Computed values

crystal; space group; case; method; remark; substitutional energy [eV]
Mg3ZnO4; P-43m; Ga substituting for Zn, 1 in 4; revTPSS; doubtful: it includes the strain energy of another functional's geometry; 0.2
zirconium(IV) nitride (Zr₃N₄); No. 166; point defect P(N) (3-fold site), 1/28 substitution; hybrid DFT (HSE06); -; 1.7
stannite-type CZGSe; -; point defect Ir(Ge), 1/4 substitution; DFT-PBEsol; -; 1.8
Al3P2As; P-4m2; Pb substituting for Al (site 4 of 4), 1 in 24; optB88-vdW; doubtful: it includes the strain energy of another functional's geometry; 2.4
titanium(II) sulfide (TiS); No. 187; point defect O(S), 1/18 substitution; DFT (LDA); doubtful: it includes the strain energy of another functional's geometry; -0.8
ZnO2; Pa-3; In substituting for Zn, 1 in 16; rev-vdW-DF2; doubtful: it includes the strain energy of another functional's geometry; 0.1
8H-zinc sulphide; No. 186; point defect Re(Zn) (site 2 of 4), 1/24 substitution; DFT-PBEsol; -; 4.8
Pd₅InSb; No. 123; point defect Zn(Pd) (12-fold site), 1/20 substitution; PET-OMat-S (machine-learned potential); -; 0.3
Sr2HfPt4Ge3; C222; Au substituting for Pt (site 1 of 3), 1 in 12; DFT (LDA); doubtful: it includes the strain energy of another functional's geometry; 0.7
Cs2SnCl4Br2; I4/mmm; I substituting for Cl, 1 in 16; DFT-PBEsol; -; 0.8
Si; P2221; B substituting for Si (site 7 of 7), 1 in 36; hybrid DFT (HSE06); doubtful: it includes the strain energy of another functional's geometry; 1.4
TiFe2Ir; F-43m; Au substituting for Ir, 1 in 8; SevenNet-l3i5 (machine-learned potential); -; 1.0